Simulation summary

Crystal	Case	Method	Remark	Result
bare, unpassivated amorphous InGaZnO4	Cl atom (bonded to Ga of the surface) of reacted SiH2Cl2 (split into ClH2Si (on O and Zn) and Cl (on Ga)), coverage 0.86 per nm²	PBEsol ΔSCF on r2SCAN+rVV10 geometries	not checked against measurements; one small patch, and a learned potential made the glass; other products may be lower	core-level Cl 2p3/2 binding-energy shift (relative to Cl bonded to Si in gaseous SiH2Cl2) -1.79 eV
clean Ru(0001) surface	Cl atom (in Cl3Si; bonded to Si) of reacted SiCl4 (split into Cl3Si (on Ru) and Cl (on Ru)), coverage 0.99 per nm²	PBEsol ΔSCF on r2SCAN+rVV10 geometries	not checked against measurements; other products may be lower	core-level Cl 2p3/2 binding-energy shift (relative to Cl bonded to Si in gaseous SiCl4, after adding the adsorbate-free surface's work function) -2.48 eV
Mo(110), with half a layer of O in threefold hollows (2×1)	Cl atom (in Cl3Hf; bonded to Hf, and to 2 Mo of the surface) of reacted HfCl4 (split into Cl3Hf (on Mo and O) and Cl (on Mo)), coverage 0.89 per nm²	r2SCAN ΔSCF on r2SCAN+rVV10 geometries	not checked against measurements; other products may be lower	core-level Cl 2p3/2 binding-energy shift (relative to Cl bonded to Hf in gaseous HfCl4, after adding the adsorbate-free surface's work function) -2.04 eV; initial-state part of the Cl 2p3/2 shift (relative to Cl bonded to Hf in gaseous HfCl4, after adding the adsorbate-free surface's work function) 0.57 eV; final-state (screening) part of the Cl 2p3/2 shift (relative to Cl bonded to Hf in gaseous HfCl4, after adding the adsorbate-free surface's work function) -2.61 eV
(101) surface of α-cristobalite SiO2 with a single-silanol density of 4.9 nm⁻²	Cl atom (in Cl3H2HfO3Si; bonded to Hf; one of 3 alike) of the adsorbed product of the step Si-O-H* + HfCl4 → Si-O-HfCl3* + HCl (earlier: SiCl4 binds at O-H and loses Cl as HCl, then H2O replaces the grafted group's Cl with OH, releasing HCl (three times)), coverage 0.61 per nm²	r2SCAN ΔSCF on r2SCAN+rVV10 geometries	not checked against measurements; the product may have lower forms	core-level Cl 2p3/2 binding-energy shift (relative to Cl bonded to Hf in gaseous HfCl4) -1.59 eV; initial-state part of the Cl 2p3/2 shift (relative to Cl bonded to Hf in gaseous HfCl4) -1.01 eV; final-state (screening) part of the Cl 2p3/2 shift (relative to Cl bonded to Hf in gaseous HfCl4) -0.58 eV
silicon (100) surface (2×1) whose dimers each carry one hydrogen atom and one OH group, with all the groups on the same side of the row	Cl atom (bonded to Hf; one of 4 alike) of intact adsorbed HfCl4, coverage 0.85 per nm²	HSE06 ΔSCF on r2SCAN+rVV10 geometries	not checked against measurements	core-level Cl 2p3/2 binding-energy shift (relative to Cl bonded to Hf in gaseous HfCl4) -3.18 eV
am-Al2O3 with a surface OH concentration of 7.2 per nm²	Cl atom (bonded to Si; one of 2 alike) of intact adsorbed SiCl2, coverage 0.90 per nm²	HSE06 ΔSCF on r2SCAN+rVV10 geometries	not checked against measurements; one small patch, and a learned potential made the glass; the surface is metastable, as it has a lower form; at best metastable, as a reacted form is lower; a bond of the surface opens	core-level Cl 2p3/2 binding-energy shift (relative to Cl bonded to Si in gaseous SiCl2) -2.26 eV
clean (101) face of TiO2 in the anatase structure	Cl atom (in ClMoO2; bonded to Mo, and to Ti of the surface) of the adsorbed product of the step MoO2Cl2 → MoO2Cl* + Cl*, coverage 0.86 per nm²	r2SCAN ΔSCF on r2SCAN+rVV10 geometries	not checked against measurements; the product may have lower forms	core-level Cl 2p3/2 binding-energy shift (relative to Cl bonded to Mo in gaseous MoO2Cl2) -1.40 eV; initial-state part of the Cl 2p3/2 shift (relative to Cl bonded to Mo in gaseous MoO2Cl2) 0.01 eV; final-state (screening) part of the Cl 2p3/2 shift (relative to Cl bonded to Mo in gaseous MoO2Cl2) -1.41 eV
clean (001)-oriented C54 TiSi2 surface	Cl atom (in Cl4Ta; bonded to Ta, and to Ti of the surface; Cl-Ta 2.53 Å, Cl-surface Ti 2.90 Å) of reacted TaCl5 (split into Cl4Ta (on Si and Ti) and Cl (on Ti)), coverage 0.64 per nm²	PBEsol ΔSCF on r2SCAN+rVV10 geometries	not checked against measurements; the thin slab distorts; the surface is metastable, as it has a lower form; other products may be lower	core-level Cl 2p3/2 binding-energy shift (relative to Cl bonded to Ta in gaseous TaCl5, the mean over its unlike such atoms, after adding the adsorbate-free surface's work function) -3.24 eV
amorphous HfO2 with 6.7 OH per nm²	Cl atom (bonded to Mo; accepting an H bond from O) of intact adsorbed MoO2Cl2, coverage 0.84 per nm²	HSE06 ΔSCF on r2SCAN+rVV10 geometries	not checked against measurements; one small patch, and a learned potential made the glass	core-level Cl 2p3/2 binding-energy shift (relative to Cl bonded to Mo in gaseous MoO2Cl2) -3.37 eV
bare MgO(100)	Cl atom (bonded to Al, and to Mg of the surface; one of 2 alike) of intact adsorbed AlCl3, coverage 0.71 per nm²	HSE06 ΔSCF on r2SCAN+rVV10 geometries	not checked against measurements	core-level Cl 2p3/2 binding-energy shift (relative to Cl bonded to Al in gaseous AlCl3) -2.64 eV
bare RuAl (110) substrate	Cl atom (in Cl2Si; bonded to Si, and to Ru of the surface) of reacted SiCl4 (split into Cl2Si (on Ru) and 2 × Cl (on Al and Ru)), coverage 1.00 per nm²	PBEsol ΔSCF on r2SCAN+rVV10 geometries	not checked against measurements; other products may be lower	core-level Cl 2p3/2 binding-energy shift (relative to Cl bonded to Si in gaseous SiCl4, after adding the adsorbate-free surface's work function) -2.58 eV
non-crystalline Si3N4 functionalized with NH2 at 4.3 groups/nm² and NH at 4.3 groups/nm²	Cl atom (bonded to Si) of intact adsorbed SiH2Cl2, coverage 0.86 per nm²	PBEsol ΔSCF on r2SCAN+rVV10 geometries	not checked against measurements; one small patch, and a learned potential made the glass; the surface is metastable, as it has a lower form	core-level Cl 2p3/2 binding-energy shift (relative to Cl bonded to Si in gaseous SiH2Cl2) -2.73 eV
bare CoSi2(111), ending in a Si-Co-Si trilayer	Cl atom (in Cl3Ta; bonded to Ta, and to Si of the surface) of reacted TaCl5 (split into Cl3Ta (on Co and Si), Cl (on Si) and Cl (on Co and Si)), coverage 0.91 per nm²	RPBE ΔSCF on r2SCAN+rVV10 geometries	not checked against measurements; other products may be lower	core-level Cl 2p3/2 binding-energy shift (relative to Cl bonded to Ta in gaseous TaCl5, the mean over its unlike such atoms, after adding the adsorbate-free surface's work function) -2.15 eV
bare NiSi (010) substrate (Pnma axes, b < a, c)	Cl atom (bonded to Si, and to Ni of the surface) of intact adsorbed SiMe3Cl, coverage 0.89 per nm²	RPBE ΔSCF on r2SCAN+rVV10 geometries	not checked against measurements; the thin slab distorts; the surface is metastable, as it has a lower form; at best metastable, as a reacted form is lower	core-level Cl 2p3/2 binding-energy shift (relative to Cl bonded to Si in gaseous SiMe3Cl, after adding the adsorbate-free surface's work function) -0.79 eV
clean Ge(100)-p(2×2) surface with asymmetric dimers	Cl atom (bonded to Hf; one of 3 alike) of intact adsorbed HfCl4, coverage 0.78 per nm²	HSE06 ΔSCF on r2SCAN+rVV10 geometries	not checked against measurements	core-level Cl 2p3/2 binding-energy shift (relative to Cl bonded to Hf in gaseous HfCl4) -2.86 eV
clean Ir(111) surface	Cl atom (bonded to Si) of intact adsorbed SiCl4, coverage 0.98 per nm²	RPBE ΔSCF on r2SCAN+rVV10 geometries	not checked against measurements; at best metastable, as a reacted form is lower; a charge-transfer final state, so the main line may lie higher	core-level Cl 2p3/2 binding-energy shift (relative to Cl bonded to Si in gaseous SiCl4, after adding the adsorbate-free surface's work function) -2.47 eV
clean Cu(111) surface	Cl atom (bonded to 3 Cu of the surface; one of 3 alike) of reacted PCl3 (split into P (on Cu) and 3 × Cl (on Cu)), coverage 1.14 per nm²	PBEsol ΔSCF on r2SCAN+rVV10 geometries	not checked against measurements; other products may be lower	core-level Cl 2p3/2 binding-energy shift (relative to Cl bonded to P in gaseous PCl3, after adding the adsorbate-free surface's work function) -3.13 eV
clean, distorted cubic TaN(100) surface	Cl atom (bonded to Hf, and to Ta of the surface; one of 4 alike) of intact adsorbed HfCl4, coverage 0.65 per nm²	PBEsol ΔSCF on r2SCAN+rVV10 geometries	not checked against measurements; the thin slab distorts; the surface is metastable, as it has a lower form; the slab is probably too thin, so it may be 0.4 eV off	core-level Cl 2p3/2 binding-energy shift (relative to Cl bonded to Hf in gaseous HfCl4, after adding the adsorbate-free surface's work function) -2.81 eV
(111) face of TiN with a full O adlayer, one-third H-capped, occupying the positions of the missing next N layer	Cl atom (bonded to Ti of the surface) of reacted ClF3 (split into Cl (on Ti), 2 × F (on Ti) and HF (with H from the slab, with no bond to the surface)), coverage 1.08 per nm²	RPBE ΔSCF on r2SCAN+rVV10 geometries	not checked against measurements; an idealized termination; other products may be lower	core-level Cl 2p3/2 binding-energy shift (relative to Cl bonded to 3 F in gaseous ClF3, after adding the adsorbate-free surface's work function) -11.32 eV